| Crystal | System | Method | Remark | Result |
|---|---|---|---|---|
| clean strained-Si (001) surface (2×1, −1.5% in-plane strain) | reaction P (adatom) + Si (top layer) → P (top layer) + Si (adatom) (an adatom's exchange into the top layer), surface cell area 2.29 nm² | r2SCAN+rVV10 | not checked against measurements | forward reaction barrier, E_a,fwd 1.13 eV; backward reaction barrier 1.10 eV |
| clean cobalt (0001) surface | reaction HfCp(OMe)3 → C8H13HfO3* + H* (by C-H scission; HfCp(OMe)3 = (cyclopentadienyl)trimethoxohafnium), 0.84 nm² surface unit cell | RPBE//r2SCAN+rVV10 | r2SCAN+rVV10 missed its lab check on barriers; crowded by its periodic images | ΔE‡ (from the adsorbed state) 0.89 eV; ΔE_TS (vs. separated reactants) 1.72 eV |
| amorphous Si3N4 with 4.3 F and 4.3 NH per nm² | reaction RuO4 → RuO4* (with its Ru=O added across a bond of the surface's Si, which opens), 1.16 nm² cell | optB88-vdW//r2SCAN+rVV10 | r2SCAN+rVV10 missed its lab check on barriers; its edge-sharing tetrahedra may be unusually reactive; one patch of a glass that a learned potential made; the slab has a lower form | ΔE‡ (from the adsorbed state) 0.99 eV; ΔE_TS (vs. separated reactants) 0.37 eV |
| α-quartz SiO2(0001) with a surface F density of 9.7 nm⁻² | etch step (*O)SiF3 + HCl(g) → *OH + SiClF3(g) (HCl breaking the last Si-O back bond; once the site has reacted with 1 HF), 1.44 nm² supercell | RPBE//r2SCAN+rVV10 | r2SCAN+rVV10 missed its lab check on barriers; a higher saddle may lie on the way | intrinsic activation barrier (referenced to the adsorbed reactants) 2.09 eV; transition state energy E_TS referenced to the free reactants 2.17 eV; reverse barrier from the adsorbed products 2.21 eV; ΔE_overall (maximum of later-state minus earlier-state energy, incl. desorption) 2.17 eV |
| (111) face of silicon capped with hydrogen atoms | reaction BH3(g) + H* → BH2* + H2(g) (exchange with a surface group; the two bonds swap partners) at a surface Si atom, surface cell area 1.15 nm² | rev-vdW-DF2//r2SCAN+rVV10 | not checked against measurements; a higher saddle may lie on the way; no saddle was found | transition-state energy relative to the adsorbed state 0.74 eV |
| clean molybdenum (110) surface | reaction Si(OH)(OtBu)3 → C12H27O4Si* + H* (by O-H scission; Si(OH)(OtBu)3 = tris(tert-butoxy)(hydroxy)silane), 1.12 nm² surface unit cell | optB88-vdW//r2SCAN+rVV10 | r2SCAN+rVV10 missed its lab check on barriers; crowded by its periodic images; the adsorbed molecule has a nearly broken bond | ΔE‡ (from the adsorbed state) 0.18 eV |
| amorphous Al2O3 with 7.2 OH per nm² | reaction C3H9OSi* + H* → C3H10OSi at a full inhibitor layer of (dimethylamino)trimethylsilane (bound by SiMe3(NMe2) + H* → SiC3H9* + C2H7N; 2.7 per nm²), 1.11 nm² cell | rev-vdW-DF2//r2SCAN+rVV10 | r2SCAN+rVV10 missed its lab check on layers' densities and losses; one patch of a glass that a learned potential made; the slab has a lower form | activation energy (E_act) 0.49 eV; energy of reaction to the adsorbed products 0.39 eV; energy of reaction to the separated products 1.56 eV; gaseous product desorption energy 1.17 eV |
| clean ruthenium (0001) surface | reaction AlCl3 → AlCl2* + Cl*, 1.01 nm² surface unit cell | r2SCAN+rVV10 | this method missed its lab check on barriers | ΔE‡ (from the adsorbed state) 0.03 eV; ΔE_TS (vs. separated reactants) -2.62 eV |
| clean anatase TiO2(001) | etch step CH3F(g) → CH3 (on 1 O) + F (on 1 Ti) (CH3F breaking its C-F bond), surface unit cell of 1.28 nm² | RPBE//r2SCAN+rVV10 | not checked against measurements; a higher saddle may lie on the way; the saddle covers only a later part of the step | ΔE‡ relative to the adsorbed state 1.27 eV; apparent activation barrier relative to the separated reactants 1.06 eV |
| TiN(111), with a full layer of O in the places of the next N, and H on one O in three | reaction O-H* + Ru(tmm)(CO)3 → O-Ru(CO)3(tmm·H)* (Ru(tmm)(CO)3 = tricarbonyl(trimethylenemethane)ruthenium), 0.93 nm² cell | optB88-vdW//r2SCAN+rVV10 | r2SCAN+rVV10 missed its lab check on barriers; a structure isn't fully relaxed; the saddle may be that of another motion | ΔE‡ (from the adsorbed state) 1.44 eV; ΔE_TS (vs. separated reactants) 0.63 eV |
| clean Ge(100)-p(2×2) surface with buckled dimers | etch step F2(g) → 2 F (each on 1 Ge) (F2 breaking its F-F bond), 1.28 nm² supercell | r2SCAN+rVV10 | not checked against measurements; no saddle was found | energy barrier measured from the path's initial state 0.00 eV |
| β-phase Ga2O3(010) surface after hydroxylation, with areal densities of 5.8 nm⁻² for terminal OH and 5.8 nm⁻² for bridging OH | reaction O-H* + SnI4 → O-SnI3* + HI (first ligand exchange), surface cell area 1.37 nm² | HSE06-D3(BJ)//r2SCAN+rVV10 | r2SCAN+rVV10 missed its lab check on barriers; a higher saddle may lie on the way | activation energy from an intermediate 1.00 eV; relative energy of the transition state (zero = separated reactants) -0.74 eV; reverse activation energy from an intermediate 0.93 eV; ΔE‡_overall, largest rise from any state to a subsequent one, desorption step included 1.49 eV |